1. red copper oxide (Cu2O) (Pn-3m), H_i migration, cuprite, singly positive: r2SCAN E_mig for 3D diffusion 0.25 eV
2. zirconium(IV) silicate (ZrSiO4) (I4_1/amd), Al_i migration, zircon-type, triply positive: r2SCAN migration energy barrier along the [0 0 1] direction 0.51 eV, upper-bound migration barrier for 3D percolation 2.09 eV
3. Ti3HfBa4O12 (I4mm), Ba_i migration, ion charge: 2, path: the easiest: HSE06 on a learned potential's paths migration barrier 0.12 eV
4. tin(IV) oxide (SnO2), vacancy-mediated silicon diffusion on the tin sublattice, rutile, net charge -4: RPA+ on r²SCAN's orbitals (remark: this method missed its lab check) diffusion barrier along [0 0 1] 2.18 eV
5. disilicon dinitride oxide (Si2N2O), vacancy-mediated carbon diffusion on the nitrogen sublattice, orthorhombic, net charge 0: RPA+ on r²SCAN's orbitals (remark: this method missed its lab check) diffusion barrier along [0 0 1] 5.61 eV
6. HfO2, As migration by the interstitial mechanism, monoclinic, charge +3: CCSD(T) embedded in RPA+ (remark: this method missed its lab check) diffusion barrier along [1 0 1] 3.51 eV
7. gallium(III) antimonide (GaSb) (F-43m), Si_i migration, zinc-blende, net charge 0: HSE06 E_mig for 3D diffusion 0.49 eV
8. germanium (Ge), Pd_i migration, diamond-cubic, net charge 0: RPA+ on r²SCAN's orbitals barrier to long-range migration in 3D 0.07 eV
9. boron nitride (BN) (F-43m), C_i migration, zinc-blende, doubly positive: r2SCAN E_mig for 3D diffusion 1.47 eV
10. iridium (Ir) (Fm-3m), vacancy-mediated titanium diffusion on the iridium sublattice, fcc: r2SCAN E_mig for 3D diffusion 2.64 eV, energy of the highest-lying transition state in which the impurity atom moves 1.57 eV, activation energy for diffusion 4.45 eV, vacancy formation energy E_f 1.58 eV, solute–vacancy pair binding energy (negative = repulsive) -0.22 eV
11. Sc2O3 (Ia-3), Co migration by the interstitial mechanism, bixbyite, charge +3: HSE06 (remark: r2SCAN's barrier changed by -0.30 eV from the smaller supercell to the larger, so it may not be converged in the cell's size; At the highest saddle the closed shell isn't the lowest electronic state; If the spin changes on the way, to 2 unpaired electrons, the barrier in r2SCAN in the smaller cell could be as low as 2.16 eV; If the spin changes on the way, to 4 unpaired electrons, the barrier in r2SCAN could be as low as 2.07 eV; If the spin changes on the way, to 4 unpaired electrons, the barrier in HSE06 could be as low as 1.94 eV) E_mig for 3D diffusion 2.96 eV
12. chalcopyrite ZnSnP2 (I-42d), Zn migration by the vacancy mechanism, charge: 2, path: the easiest: HSE06 on a learned potential's paths migration barrier 1.76 eV
13. strontium pyroniobate (Sr2Nb2O7) (Cmc2_1), strontium vacancy diffusion, ion charge: 2, path: the easiest: r²SCAN on a learned potential's paths migration barrier 3.06 eV
14. aluminum(III) oxide (Al2O3), oxygen vacancy diffusion, θ-phase, doubly positive: HSE06 (remark: not checked against measurements) migration energy for a single jump over the third-shortest distance (2.70 Å) 2.86 eV
15. gallium monophosphide (GaP) (F-43m), B_i migration, zinc-blende, singly negative: r2SCAN E_mig for 3D diffusion 0.90 eV
16. LiTaO3 (R3c), Ti migration by the interstitial mechanism, rhombohedral, charge +4: HSE06 E_mig for 3D diffusion 3.40 eV
17. lanthanum sesquioxide (La2O3), lanthanum vacancy diffusion, hexagonal, triply negative: r2SCAN (remark: not checked against measurements) migration energy for a single jump over the shortest distance (3.77 Å) 1.83 eV
18. zinc monosulfide (ZnS) (F-43m), K_i migration, zinc-blende, singly positive: r2SCAN (remark: The lowest form's or the saddle's largest moves, in the smaller cell and then in HSE06, add up to over 0.8 Å, so HSE06's value is less sure) E_mig for 3D diffusion 0.28 eV
19. carbon (C), S_i migration, diamond-cubic, net charge 0: HSE06 barrier to long-range migration in 3D 3.88 eV
20. In2O3 (Ia-3), Mg migration by the vacancy mechanism, bixbyite, on In's site, paired with a vacancy of In, charge -4: HSE06 (remark: The guest and the vacancy have formal charges of one sign, so they may repel, and be kept together only by the definition) E_mig for 3D diffusion 1.93 eV, energy of the highest-lying transition state in which the impurity atom moves 1.57 eV
21. SiGe, Sb_i migration, ordered zinc-blende, singly negative: r2SCAN barrier height for (1 -1 -1) in-plane migration 0.89 eV
22. BAs (F-43m), Be migration by the vacancy mechanism, zinc-blende, on B's site, paired with a vacancy of B, charge -4: r2SCAN (remark: The guest and the vacancy have formal charges of one sign, so they may repel, and be kept together only by the definition; In r2SCAN a form with the empty site further from the guest, or the host further rearranged, lies up to 0.3 eV below the lowest compact form; The r2SCAN search in 216 sites also met a path whose top is at only about 3.1 eV) E_mig for 3D diffusion 3.58 eV, energy of the highest-lying transition state in which the impurity atom moves 1.90 eV
23. scheelite strontium tungsten oxide, Sr_i migration, ion charge: 2, path: the easiest: r²SCAN on a learned potential's paths migration barrier 0.45 eV
24. elemental silicon (Si), vacancy-mediated tin diffusion on the silicon sublattice, diamond-cubic, net charge 0: r2SCAN (remark: In r2SCAN, at the lowest form, the triplet lies only +0.04 eV from the closed shell before it relaxes, and it has a path only in the smaller cell; this method missed its lab check) barrier to long-range migration in 3D 1.58 eV